Simulation summary

compound  space group  system  functional  work function φ [eV]
In3Te2Se2  C2/m  (10-1) surface  r2SCAN+rVV10  4.69
orthorhombic YInSn$_{2}$(131)  No. 65  -  r²SCAN  3.95
Nb5Ga  Cmmm  (100) surface  r²SCAN  4.61
tetragonal TaMo$_{4}$(231)  No. 87  -  r²SCAN  3.91
hexagonal Zr$_{5}$Sb$_{3}$S(10$\bar{1}$2)  No. 193  -  GGA-PBEsol  3.61
Sc3Zr2N4  C2/m  (201) surface  r²SCAN  3.07
tetragonal Pd$_{4}$Cu$_{3}$Al$_{2}$(118)  No. 139  -  r²SCAN  4.55
hexagonal Hf$_{2}$GaC(10$\bar{1}$0)  No. 194  -  r2SCAN+rVV10  3.86
tetragonal Mn$_{5}$Ga$_{2}$Si(114)  No. 139  -  r²SCAN  4.45
SmTi4N6  C2/m  (10-1) surface  r²SCAN  2.51
CdI2-type GeTe$_{2}$(11$\bar{2}$1)  -  -  r2SCAN+rVV10  4.92
hexagonal YRu$_{3}$B$_{2}$(11$\bar{2}$0)  No. 191  -  r²SCAN  3.94